{"compound": "methylated amorphous SiO2 (a model of SiOCH), with 2.8 Si-CH3 and 1.4 OH per nm²", "system": "reaction OH* + BuPO3H2 → O2P(OH)Bu* + H2O (BuPO3H2 = butylphosphonic acid), 1.45 nm² cell, gas at 10 Pa", "method": "transition-state theory on r²SCAN+rVV10", "remark": "this method missed its lab check on sticking probabilities; one patch of a glass that a learned potential made; the slab may have a lower form", "activation energy for reaction out of the adsorbed state from the Arrhenius equation at 250 °C [eV]": 0.79, "log10 of the frequency factor for reaction of the adsorbed molecule in s⁻¹ at 250 °C": 11.7, "log10[k(250 °C)/s⁻¹] for the adsorbed precursor state reacting": 4.1, "log10 of the back-reaction rate constant in s⁻¹ at 250 °C": 7.9, "log10 of the reactive sticking coefficient at 250 °C": -3.8}
{"compound": "clean amorphous HfO2", "system": "MoCl5 adsorbed on a full inhibitor layer of aniline (bound by aniline → C6H6N* + H*; 1.7 per nm²), 1.19 nm² cell", "method": "transition-state theory on HSE06-D3(BJ)//r²SCAN+rVV10", "remark": "not checked against measurements; one patch of a glass that a learned potential made; with estimated vibrations", "Arrhenius parameter Ea of molecular desorption at 400 °C [eV]": 2.71, "lg(k_des/s⁻¹), molecular desorption, T = 250 °C": -7.3, "lg(k_des/s⁻¹), molecular desorption, T = 400 °C": -1.4, "lg(k_des/s⁻¹), molecular desorption, T = 550 °C": 2.3}
{"compound": "ruthenium metal", "space_group": "P63/mmc", "system": "freestanding nanowire (growth direction [2-1-10], diameter 0.8 nm), 10 atoms per repeat, 300 K, current along the wire", "method": "RPBE on rescaled r²SCAN geometries", "remark": "not checked against measurements; functionals differ widely on its moments", "conductance in the ballistic limit (Fermi energy shifted by -0.2 eV) [G₀]": 8.20, "conductance in the ballistic limit (Fermi energy shifted by -0.1 eV) [G₀]": 8.10, "conductance in the ballistic limit (Fermi energy shifted by +0.1 eV) [G₀]": 11.3, "conductance in the ballistic limit (Fermi energy shifted by +0.2 eV) [G₀]": 9.78}
{"compound": "ZrAl", "space_group": "Cmcm", "system": "V_ZrV_Al", "method": "r2SCAN meta-GGA", "remark": "not checked against measurements; a lower path may exist; uses lower magnetic states in which it wasn't relaxed", "migration volume ΔVm along [010] [Å³]": 4.3, "attempt frequency for hops along the b axis (Vineyard theory) [THz]": 1.8, "absolute value of the imaginary vibrational frequency of the transition state for the hop along b [THz]": 1.7}
{"compound": "SiO2 on Si(001)", "system": "Si dangling bond (backed by three Si, a centre of the Pb family) near the interface, 0.9 Å into the Si from interface 1, total charge +1, reaction: Si-H + H on an anion → bare Si + H2", "method": "HISS", "remark": "one path at one site in one model; the H2 is bound to the site; may include a change elsewhere in the stack; the reactants have a lower arrangement; the same calculation in HSE06 missed its lab check", "relative energy of the initial configuration (zero: isolated neutral dangling bond + gaseous H2 + hole at the top of the Si valence band) [eV]": -0.57}
{"compound": "InGaZnO4 in the amorphous phase", "system": "O atom (bonded to 1 In and 3 Zn; 3.70 Å from the defect) at interstitial H (charge +1; as a hydroxyl; nearest metals Ga at 2.3 Å, Zn at 2.4 Å, Zn at 2.6 Å, In at 2.8 Å and In at 2.8 Å)", "method": "HSE06 on r²SCAN geometries", "remark": "such values missed their lab check; a learned potential made the glass; includes a lasting rearrangement of the glass; the sign means little, as η is near 1", "¹⁷O C_Q [MHz]": -1.71}
{"compound": "CH2CH2CH2CH2CH2CH2CH2CH ring adsorbed on Ir(111)", "method": "rev-vdW-DF2", "smallest bond length between C of the adsorbate and Ir of the surface [Å]": 2.15, "largest C-C bond length inside the adsorbate [Å]": 1.55}
{"compound": "clean W(110)", "system": "ZrCl4 adsorbed on a full inhibitor layer of aniline (bound by aniline → C6H6N* + ½ H2; 2.0 per nm²), less one molecule per cell,, 1.48 nm² cell", "method": "transition-state theory on optB88-vdW//r²SCAN+rVV10", "remark": "not checked against measurements; with estimated vibrations", "Arrhenius parameter Ea of molecular desorption at 250 °C [eV]": 3.35, "lg(k_des/s⁻¹), molecular desorption, T = 150 °C": -22.2, "lg(k_des/s⁻¹), molecular desorption, T = 250 °C": -14.6, "lg(k_des/s⁻¹), molecular desorption, T = 350 °C": -9.4}
{"compound": "AlF3 adsorbed on Mo(110)", "method": "detailed balance with unit sticking on RPBE//rev-vdW-DF2", "remark": "the same calculation in rev-vdW-DF2 missed its lab check on binding energies", "desorption rate constant at 200 °C, log10(k/s⁻¹)": 3.3, "desorption rate constant at 300 °C, log10(k/s⁻¹)": 5.5, "desorption rate constant at 400 °C, log10(k/s⁻¹)": 7.0}
{"compound": "amorphous Al2O3 with 7.2 OH per nm²", "system": "reaction O-H* + MoCp2H2 → O-MoH(C5H5)2* + H2 (MoCp2H2 = bis(cyclopentadienyl)dihydridomolybdenum), 1.11 nm² cell, gas at 10 Pa", "method": "transition-state theory on ωB97M-V//r²SCAN+rVV10", "remark": "r2SCAN+rVV10 missed its lab check on sticking probabilities; one patch of a glass that a learned potential made; the slab has a lower form; with estimated vibrations", "log10(r_net / s⁻¹) per site at 150 °C, competing reactions neglected": -22.2, "log10(r_net / s⁻¹) per site at 250 °C, competing reactions neglected": -17.9, "log10(r_net / s⁻¹) per site at 350 °C, competing reactions neglected": -15.1, "log10(r_net / s⁻¹) per site at 450 °C, competing reactions neglected": -13.1}
{"compound": "gaseous Me2O", "system": "name: dimethyl ether", "method": "binary-encounter-Bethe (BEB) theory on Hartree-Fock orbitals with an ωB97M-V threshold", "remark": "not checked against measurements", "Maxwellian electron-impact ionization rate coefficient at Te = 2 eV [m³/s]": 1.1e-16, "Maxwellian electron-impact ionization rate coefficient at Te = 3 eV [m³/s]": 9.7e-16, "Maxwellian electron-impact ionization rate coefficient at Te = 5 eV [m³/s]": 7.2e-15, "Maxwellian electron-impact ionization rate coefficient at Te = 10 eV [m³/s]": 4.3e-14}
{"compound": "Bi2 cluster on H-terminated Si(111) (one H per top Si atom)", "system": "unreacted with the surface", "method": "r²SCAN+rVV10", "remark": "this method missed its lab check", "energy of the heaped or upright form less the flat-lying form [eV]": 0.05}
{"compound": "wurtzite CoO(0001) with 5.7 bridging OH per nm² (a model of cobalt's native oxide) versus amorphous SiO2 with 4.1 OH per nm²", "system": "initial uptake of MoOF4 with no inhibitor, precursor at 10 Pa", "method": "transition-state theory on optB88-vdW//r²SCAN+rVV10 (no better than guessing on published processes)", "remark": "r2SCAN+rVV10 missed its lab check on sticking probabilities; first steps on ideal surfaces, not a film's selectivity; one patch of a glass that a learned potential made; the slab has a lower form; this approach missed its lab check on selectivity; this method nearly closes the oxide's gap; uptake on oxidised Co may be too high", "log₁₀(r(oxidised Co)/r(SiO2)), T = 250 °C": 0.1, "log₁₀(r(oxidised Co)/r(SiO2)), T = 400 °C": 0.8}
{"compound": "reaction C2H2* → 2 CH* on N-terminated ε-TaN(10-11)", "method": "r²SCAN+rVV10//rev-vdW-DF2", "remark": "the same calculation in rev-vdW-DF2 missed its lab check; a much lower path may exist", "activation barrier relative to the adsorbed reactant [eV]": 2.44, "energy of the activated complex relative to the reactant in the gas phase [eV]": -1.53}
{"compound": "gaseous AlMe(SH)⁺", "system": "singlet, cation of: methyl(sulfanyl)aluminium", "method": "ωB97X-D3(BJ)", "zero-point energy [eV]": 1.229, "lowest harmonic vibrational wavenumber [cm⁻¹]": 55, "highest harmonic vibrational frequency [cm⁻¹]": 3157}
{"compound": "magnesium–lanthanum neutral-atom pair in isolation", "system": "lowest electronic state found, relative to the separate atoms", "method": "scalar-relativistic ωB97M-V", "remark": "not checked against measurements", "potential energy of interaction with the atoms 1.2 Å apart [eV]": 63.61, "potential energy of interaction with the atoms 1.3 Å apart [eV]": 46.37, "potential energy of interaction with the atoms 1.4 Å apart [eV]": 33.25, "potential energy of interaction with the atoms 1.5 Å apart [eV]": 23.73, "potential energy of interaction with the atoms 1.6 Å apart [eV]": 16.83, "potential energy of interaction with the atoms 1.8 Å apart [eV]": 8.690}